Simulation summary

SOGGA11 run on ZnCaPH (R-3m) finished: mean atomic volume = 18 Å^3/atom
N12 run on Ti3Pd5 (P4/mmm), +3% biaxial strain in the (001) plane finished: density of states within about 0.2 eV of the Fermi energy = 0.717 states/eV per atom, strain-induced change in total energy = 19.55 meV atom⁻¹, mean biaxial stress (tension positive) = 7.099 GPa